With r2SCAN+rVV10, we obtain for a neutral In atom on Si's site in bare Si(001)-(2×1) surface, biaxial strain −1.5% (cell cross-section 2.29 nm² parallel to the surface) a mean length of the In atom's bonds to the host (in the ninth atomic layer) of 2.51 Å.
With r2SCAN+rVV10, we obtain for a neutral In atom on Al's site in clean Al-adatom-reconstructed AlN(0001)-2×2 (calculated in a cell of 1.00 square nanometers) a mean length of the In atom's bonds to the host (in an adatom's place) of 2.68 Å, a mean length of the In atom's bonds to the host (in the top atomic layer (a site that bears an adatom)) of 2.37 Å, a mean length of the In atom's bonds to the host (in the top atomic layer (a threefold site)) of 2.30 Å, a mean length of the In atom's bonds to the host (in the third atomic layer) of 2.12 Å and a mean length of the In atom's bonds to the host (in the fifth atomic layer) of 2.11 Å.
With r2SCAN+rVV10, we obtain for a neutral In atom on Ge's site in Ge(001)-2x1:Cl (cell cross-section 1.28 nm² parallel to the surface) a mean length of the In atom's bonds to the host (in the top atomic layer) of 2.68 Å, a mean length of the In atom's bonds to the host (in the second atomic layer) of 2.61 Å, a mean length of the In atom's bonds to the host (in the third atomic layer (between the dimer rows)) of 2.58 Å, a mean length of the In atom's bonds to the host (in the third atomic layer (under a dimer row)) of 2.58 Å, a mean length of the In atom's bonds to the host (in the fourth atomic layer (between the dimer rows)) of 2.58 Å and a mean length of the In atom's bonds to the host (in the fourth atomic layer (under a dimer row)) of 2.55 Å.
With r2SCAN+rVV10, we obtain for a neutral In atom on Ga's site in clean GaN(10-10), strained by −3.0% in its plane (1.24 nm² cell) a mean length of the In atom's bonds to the host (in the top atomic layer) of 2.08 Å, a mean length of the In atom's bonds to the host (in the second atomic layer) of 2.10 Å, a mean length of the In atom's bonds to the host (in the third atomic layer) of 2.10 Å, a mean length of the In atom's bonds to the host (in the fourth atomic layer) of 2.09 Å and a mean length of the In atom's bonds to the host (in the sixth atomic layer) of 2.08 Å.